r²SCAN run on CaIr2B2 [Fddd], r2SCAN structure, axes a < b < c finished: ρ₀λ product along a (constant mean free path approximation) = 47.6 ×10⁻¹⁶ Ω m², resistivity–mean free path product for transport along b, constant-λ approximation = 27.4 ×10⁻¹⁶ Ω m², resistivity–mean free path product for transport along c, constant-λ approximation = 62.1 ×10⁻¹⁶ Ω m², ρ·λ (constant-MFP model, with ρ taken as 3/Tr σ) = 40.8 ×10⁻¹⁶ Ω m²
rev-vdW-DF2 run on reaction Ni(dmap)* → Ni(CH3N(CH3)CH2C(CH3)O)* + H* on Al/Ni-terminated NiAl(110), dmap: 1-dimethylamino-2-propoxide (remark: this method missed its lab check; the barrier may be too low, as DFT didn't follow the whole path) finished: barrier height from the adsorbed reactant to the transition state = 1.06 eV
rev-vdW-DF2 run on single Pd atom on freestanding 1H-TaS2 monolayer with one S vacancy in the top S layer (remark: not checked against measurements) finished: permeation barrier through the sheet from the upper side, relative to the adsorption site where the atom lands = 2.51 eV, out-of-plane diffusion barrier across the sheet from the bottom side, from the landing site = 2.35 eV
DD-RSH-CAM run on indium monophosphide (InP), W at an interstitial site (W_i) (remark: a lower state may be missing; a further charge may be stable; this method missed its lab check) finished: lowest charge state that is stable = 0.00 e
PBEsol run on beta-Si3N4 [P63/m], interstitial Sn, in the lowest form on its migration path (remark: not checked against measurements) finished: relaxation volume at charge +2, Fermi level at the top of the valence band = 6.9 Å³, ΔV_rel (q = +2, EF = EC) = 11.2 Å³
B2GP-PLYP-D3(BJ)//ωB97X-D3(BJ) run on the gas-phase dissociative electron attachment e⁻ + SnCl2(OH) → SnCl(OH)⁻ + Cl (remark: not checked against measurements) finished: 0 K thermochemical limit for the reaction = 0.65 eV
PBE0-D3(BJ)//ωB97X-D3(BJ) run on the gas-phase dissociative electron attachment e⁻ + Htfac → tfac⁻ + H, parent molecule: trifluoroacetylacetone (enol), tfac: the neutral radical of the trifluoroacetylacetonato ligand (remark: not checked against measurements) finished: 0 K thermochemical limit for the reaction = 0.60 eV
r²SCAN molecular dynamics run on Si(111) surface capped with one H per outermost atom and then modified by adding HCl at an areal density of 0.9 nm⁻², recoil ejection of SiCl from the surface, single 9.623 eV recoil event, entire SiCl fragment knocked perpendicularly away from the surface, initially held by 3 Si–Si bonds with its Si atom 2.24 Å lower than the highest atom, lateral cell area 1.15 nm², 0 K finished: ΔPE at 9.68 fs = 0.90 eV, ΔPE at 20.16 fs = 2.76 eV, ΔPE at 33.91 fs = 4.83 eV, ΔPE at 49.29 fs = 6.16 eV, ΔPE at 69.09 fs = 7.25 eV, ΔPE at 93.29 fs = 7.79 eV
transition-state theory on HSE06-D3(BJ)//r²SCAN+rVV10 with a ωB97M-V cluster correction run on amorphous SiO2 with 4.1 F per nm², etch step (*O)SiF3 + COF2(g) → *OCOF + SiF4(g) (COF2 breaking the last Si-O back bond; once the site has reacted with 1 HF), at the Si that starts bonded to F at 1.56, F at 1.57, F at 1.57 and O at 1.61 Å, whose 1.61 Å bond breaks, 1.45 nm² cell (remark: r2SCAN+rVV10 missed its lab check on barriers; one patch of a glass that a learned potential made; one site of one small amorphous model; the surface is metastable, as it has a lower form) finished: common logarithm of the rate in s⁻¹ per empty site for crossing the barrier from the gas at 1 Torr and 25 °C = -21.2, common logarithm of the rate in s⁻¹ per empty site for crossing the barrier from the gas at 1 Torr and 250 °C = -12.1, common logarithm of the rate in s⁻¹ per empty site for crossing the barrier from the gas at 1 Torr and 600 °C = -7.0, log10(k/s⁻¹) for barrier crossing from the adsorbed state at 25 °C = -13.6, log10(k/s⁻¹) for barrier crossing from the adsorbed state at 250 °C = -3.4
rev-vdW-DF2 run on decomposition of surface-bound Mo(OH) to surface-bound MoO and hydrogen adatom on Mo(110) finished: TS O···H distance (bond cleavage) = 1.20 Å, magnitude of the TS imaginary frequency with the slab atoms held fixed = 1285 cm⁻¹, Q_ads^TS (Bader, net) = -0.62 e, ZPE difference between transition state and initial state = -0.17 eV
r²SCAN+rVV10 with HSE06 band edges run on 3R-moly disulfide [R3m], Fe-for-Mo substitution (FeMo), at the chemical-potential limit giving the lowest formation energy, Δμ(Fe) = -0.44 eV, Δμ(Mo) = -1.71 eV (elemental references) (remark: an unsure finite-size correction; not checked against measurements) finished: formation energy E_f of the defect with charge -3 for a Fermi level at the top of the valence band = 5.58 eV
RPBE-D3//r²SCAN+rVV10 run on AlN(10-10) with one NH2 on each top Al and one H on each top N, with adsorbed H2S, coverage 1.08 per nm², reacted: split into SH (unbound) and H (on N), 1 S-H bond opened (remark: not checked against measurements; other products may be lower) finished: adsorption energy of the reacted state relative to the gas-phase molecule (negative if exothermic) = -0.65 eV
DD-RSH-CAM run on Al7BN8 [Cm], Hf on B's site, an ordered alloy finished: minimum Hf–N interatomic distance in charge state +1 = 2.04 Å, off-center displacement of Hf (charge state +1) = 0.17 Å, minimum Hf–N interatomic distance in charge state 0 = 2.07 Å, off-center displacement of Hf (charge state 0) = 0.32 Å, minimum Hf–N interatomic distance in charge state -1 = 2.05 Å, off-center displacement of Hf (charge state -1) = 0.19 Å
scalar-relativistic CCSD(T) run on an isolated pair of neutral Mg and Zn atoms, lowest electronic state found, spin-unrestricted (remark: unlike r2SCAN's) finished: 2M_S at R = 1.6 Å = 0.00
r²SCAN+rVV10 run on tetragonal (P42/nmc) Hf0.5Zr0.5O2:Sb with Sb at a cation-site fraction of 6.25% and compensating V_O at an O-site fraction of 1.56%, zero stress, one Hf15Zr15Sb2O63 special quasirandom structure (SQS) (remark: not checked against measurements; the tetragonal cell is distorted, and is tetragonal only on average) finished: Hill-averaged bulk modulus = 202 GPa, VRH shear modulus = 64 GPa
r²SCAN+rVV10 run on a single Ta adatom at an A step (with a square microfacet) of Ru(0001) (remark: the slab's magnetism may be an artefact) finished: step attachment energy at the ascending step edge, relative to the terrace (negative if bound to the step) = -1.304 eV
r²SCAN run on a-In–Ga–Zn–O with cation ratio In:Ga:Zn = 1:2:1, Zn atom (bonded to 4 O; 3.82 Å from the defect) at an O vacancy (charge 0; the missing O was bonded to 1 In, 2 Ga and 1 Zn; nearest metals In at 1.4 Å, Ga at 1.8 Å, Zn at 2.5 Å, Ga at 2.5 Å and Ga at 3.5 Å) (remark: such values missed their lab check; a learned potential made the glass) finished: zinc-67 quadrupolar coupling C_Q = -22.0 MHz, quadrupole asymmetry parameter η = 0.59
r²SCAN run on wurtzite BeO [P63mc], Hf on Be's site finished: minimum Hf–O interatomic distance in charge state -1 = 2.00 Å, off-center displacement of Hf (charge state -1) = 0.52 Å, minimum Hf–O interatomic distance in charge state -3 = 1.97 Å, off-center displacement of Hf (charge state -3) = 0.39 Å, minimum Hf–O interatomic distance in charge state -4 = 1.99 Å, off-center displacement of Hf (charge state -4) = 0.42 Å
r²SCAN ΔSCF on r²SCAN+rVV10 geometries run on bare CoSi2(111), ending in a Si-Co-Si trilayer, surface Co atom (bonded to 6 Si, and to Cl and Ta of the adsorbate; 0.5 Å below the adsorbate-free surface's top heavy atom) beside reacted TaCl5 (split into Cl3Ta (on Co and Si), Cl (on Si) and Cl (on Co and Si)), coverage 0.91 per nm² (remark: its lab check passed, but had no case like this; its calibration, in a metal, may not carry over; other products may be lower) finished: binding energy Eb of the cobalt 2p3/2 level with respect to the Fermi energy after calibration to one experimental line = 778.27 eV
RPBE//r²SCAN+rVV10 run on Ge(110) with H termination away from the reaction site, reaction SiH2Cl2(g) → SiHCl2* + H* (dissociative adsorption) at two bonded surface atoms (bare Ge and bare Ge), 1.36 nm² simulation cell (remark: r2SCAN+rVV10 missed its lab check on barriers) finished: activation energy from the adsorbed state = 0.86 eV, apparent barrier referenced to separated reactants = 1.11 eV, activation energy for the back reaction = 1.77 eV, overall energy barrier (largest rise from any state to a later one) = 1.11 eV
r²SCAN-D4//ωB97X-D3(BJ) run on the gas-phase dissociation PbO → Pb + O (remark: not checked against measurements; an atom's spin-orbit lowering may be too small) finished: bond dissociation energy (BDE) at 0 K = 4.10 eV
PBEsol run on polar orthorhombic (Pca21) HfO2 with Y on 6.25% of the cation sites and Nb on 6.25% of the cation sites, stress-free, one quasi-random Hf28Y2Nb2O64 cell, single domain, axis 1 the long one and 3 along the polarization as counted from fluorite (remark: not checked against measurements) finished: e33 = -1.38 C/m2, e31 = -1.67 C/m2, e32 = -1.46 C/m2, e15 = -0.24 C/m2, e24 = 0.73 C/m2
r²SCAN run on Ni interstitial in hydrogenated amorphous silicon carbonitride (a-SiCN:H, 39 at.% H), defect charge +1, energetically preferred site of each cell, arithmetic mean over cells (remark: this method missed its lab check; the glass is a bond-switching model) finished: nearest-neighbor distance of Ni = 1.77 Å
harmonic transition-state theory on optB88-vdW//rev-vdW-DF2 run on NH3* → NH2* + H* on Ir(111) precovered with 7.8 F/nm², periodic surface cell of 1.03 square nanometres (remark: the same calculation in rev-vdW-DF2 missed its lab check on clean surfaces' barriers) finished: base-10 logarithm of the forward reaction rate constant in s⁻¹ at 200 °C = -7.3, base-10 logarithm of the forward reaction rate constant in s⁻¹ at 300 °C = -3.7, base-10 logarithm of the forward reaction rate constant in s⁻¹ at 400 °C = -1.1, 300 °C reverse rate constant per site at unit coverages, log10(k/s⁻¹) = 6.3
PBEsol run on 4H-SiC [P63mc], Y on Si's site, 4H polytype, quasi-cubic (k) Si site, charge -1 (remark: from a small supercell, whose images affect the defect strongly) finished: distance between Y and its 3 nearest C neighbours = 2.19 Å, radial force constant kr between Y and each of its 3 nearest C neighbours = 12.5 eV/Å², Y–C distance (4th nearest C atom) = 2.23 Å, k_stretch(Y–C) for the 4th nearest C = 10.7 eV/Å²
transition-state theory on ωB97M-V//r²SCAN+rVV10 run on amorphous HfO2 with 6.7 OH per nm², thiophene adsorbed, 1.19 nm² cell, gas at 10 Pa (remark: not checked against measurements; one patch of a glass that a learned potential made) finished: log10(equilibrium coverage) of the molecularly adsorbed species at 250 °C, as a fraction of sites and with reactions neglected = -4.2
r²SCAN run on F on O's site in amorphous In-Ga-Zn oxide (In:Ga:Zn = 2:2:1), at an O site originally bonded to Ga at 1.83 Å, Zn at 1.99 Å, In at 2.18 Å (remark: a learned potential made the glass; not checked against measurements; one site in one model; in a larger cell the conduction band may take its electrons) finished: Ec − ε(+1/−1) = -1.15 eV
LDA run on bilayer 1T-HfSe2 with antiparallel AbC–CbA stacking order, ε_biaxial = -2%, registry given bottom first, anions in caps (remark: not checked against measurements; rough, as the gap is nearly or fully closed) finished: ΔE vs. AbC AcB stacking = 57.60 meV per unit cell, interlayer gap Δz between the interfacial atomic planes = 3.474 Å
PBEsol ΔSCF on r²SCAN geometries run on bixbyite diindium trioxide [Ia-3], Ag-for-In substitution (AgIn), charge +2, on the In site with 6 O at 2.18 Å, atom: In with 6 O at 2.12 to 2.29 Å, 3.4 Å from the defect (remark: such values missed their lab check, which had only other elements) finished: In 3d core-level shift relative to the same site in the perfect crystal = 0.63 eV, In 3d core-level shift with respect to the site-averaged pristine bulk value = 0.64 eV
LC-ωPBE-D3(BJ)/SMD//B3LYP-D4 run on aqueous reaction GeH3-OH + HCl (Ge-O bond cleavage), 1 M pre-complexed etchant, +3 explicit H2O, associative route (remark: this method missed its lab check; the change with temperature is unreliable) finished: decadic logarithm of the Eyring–Polanyi rate per bond in s⁻¹ at 80 °C with the pre-formed etchant complex at 1 mol dm⁻³ = 7.7
HSE06 (relaxed in HSE06) + transition-state theory with r²SCAN prefactors run on V_O in amorphous In-Ga-Zn-O (In:Ga:Zn = 1:1:2 at. ratio), 162-atom supercell, sample 7 (remark: a learned potential made the glass; not checked against measurements; corrected for the glass's own relaxation) finished: log10 D_eff [cm²/s] (T = 100 °C, EF = CBM, trapping at q = 0) = -21.1, log10 D_eff [cm²/s] (T = 200 °C, EF = CBM, trapping at q = 0) = -16.8, log10 D_eff [cm²/s] (T = 300 °C, EF = CBM, trapping at q = 0) = -14.2, log10 D_eff [cm²/s] (T = 400 °C, EF = CBM, trapping at q = 0) = -12.4
r²SCAN run on TiSi [Pnma], free-standing 0.82 nm diameter [001] nanowire, 18 atoms per repeat, as Ti9Si9, 300 K, current along the wire (remark: not checked against measurements; magnetic here, unlike the bulk, perhaps spuriously; very sensitive to the Fermi level; a lower magnetic state may have been missed) finished: ballistic conductance Gb = 1.17 G₀, Sharvin conductance per unit area = 0.170 ×10¹⁵ S/m², ballistic conductance per unit area relative to bulk = 0.732, σ/σ_bulk in the constant relaxation time approximation with τ = τ_bulk = 0.376, majority-spin fraction of the ballistic conductance = 49 %